According to a collision-limit estimate on ωB97M(2)//PBE0-D3(BJ), the gas-phase reaction ZnMe(CH2Ph) → ZnMe + CH2Ph (remark: not checked against measurements) has a log10 of an upper bound on the high-pressure rate constant in s⁻¹ (200 °C) of -11.2, a log10 of an upper bound on the high-pressure rate constant in s⁻¹ (300 °C) of -6.0 and a log10 of an upper bound on the high-pressure rate constant in s⁻¹ (400 °C) of -2.4.